Computed values

formula; space group; case; functional; cell volume per atom [Å³/atom]
Na4SSe; P4/mmm; -2% biaxial strain in the (001) plane; DFT (LDA); 22.6